Computed values

tetragonal strontium titanate, Cr-for-Ti substitution, spin magnetic moments of 2 and 3 μB in charge states 0 and -1, respectively; HISS (remark: depends on the cell's size; may include a distortion of the host itself; such values missed their lab check); vertical emission energy if radiative (electron capture at charge 0): 1.33 eV; vertical photoionization energy (electron release from charge -1): 3.84 eV; vertical emission energy if radiative (hole capture at charge -1): 0.22 eV; vertical photoionization energy (hole release from charge 0): 2.72 eV
HZO [Pc], interstitial N, spin magnetic moments of 0 and 1 μB in charge states +5 and +4, respectively, metastable in charge state +5; HISS (remark: a lower electronic state was found; one charge is never the lowest (negative U); an unsure charge correction; a lower structure may be missing; such values missed their lab check); vertical emission energy if radiative (electron capture at charge +5): 4.22 eV